Computed values

V5Cr2C5 (C2/m) by r2SCAN → calculated band gap 0.0 eV